SG4 run on Sr2AlBiO6 (P2_1/c), tin dopant on an aluminum site, sublattice concentration 1/4 (remark: doubtful: it includes the strain energy of another functional's geometry) finished: substitutional energy = 2.98 eV